DFT results

formula, method, remark, energy of the doublet relative to the quartet [kJ/mol]
gaseous Rh(NH2)2F4, ωB97M-V//ωB97X-D3(BJ), "the doublet is spin-contaminated, so the true gap may be twice this", 43.7